## Hf3MnRh2 in P4/mmm
DFT (r2SCAN) results
density of states at the Fermi level with spin-orbit coupling: 0.48 per eV per atom
cohesive energy per atom with spin-orbit coupling (SOC): 5.96 eV atom⁻¹

## Sr2Pd4InSn3 in P-4m2
DFT (r2SCAN) results
density of states at the Fermi level with spin-orbit coupling: 0.51 per eV per atom

## tetragonal La2Pd3PtSb4 in #115
DFT (r2SCAN) results
density of states at the Fermi level with spin-orbit coupling: 0.36 per eV per atom

## La3Ni2Sn2 in Immm
DFT (r2SCAN) results
density of states at the Fermi level with spin-orbit coupling: 0.75 per eV per atom

## Y3Mg3Ir2Pt in P-62m
DFT (r2SCAN) results
density of states at the Fermi level with spin-orbit coupling: 0.57 per eV per atom
cohesive energy per atom with spin-orbit coupling (SOC): 4.72 eV atom⁻¹

## Co5PdPt6 in Cmmm
DFT (r2SCAN) results
density of states at the Fermi level with spin-orbit coupling: 0.60 per eV per atom

## tetragonal DyIr2Si2 in #129
DFT (r2SCAN) results
density of states at the Fermi level with spin-orbit coupling: 0.44 per eV per atom

## tetragonal ScFePt6 in #123
DFT (r2SCAN) results
density of states at the Fermi level with spin-orbit coupling: 0.65 per eV per atom
cohesive energy per atom with spin-orbit coupling (SOC): 5.61 eV atom⁻¹

## rhombohedral BaIr12B6 in #166
DFT (r2SCAN) results
density of states at the Fermi level with spin-orbit coupling: 0.65 per eV per atom

## TlPtUSe3 in Cmcm
r2SCAN+rVV10 results
density of states at the Fermi level with spin-orbit coupling: 0.46 per eV per atom

## orthorhombic Y7Ni2Te2 in #44
DFT (r2SCAN) results
density of states at the Fermi level with spin-orbit coupling: 0.67 per eV per atom

## AuSbAs2 in R3m
DFT (r2SCAN) results
density of states at the Fermi level with spin-orbit coupling: 0.40 per eV per atom

## tetragonal WFePd6 in #123
DFT (r2SCAN) results
density of states at the Fermi level with spin-orbit coupling: 0.52 per eV per atom

## cubic SrBi4Cu3O12 in #204
r2SCAN+U results
density of states at the Fermi level with spin-orbit coupling: 0.13 per eV per atom

## rhombohedral Ce5Th3N8 in #166
DFT (r2SCAN) results
density of states at the Fermi level with spin-orbit coupling: 0.73 per eV per atom

## monoclinic Pd8Au2Ge in #12
DFT (r2SCAN) results
density of states at the Fermi level with spin-orbit coupling: 0.63 per eV per atom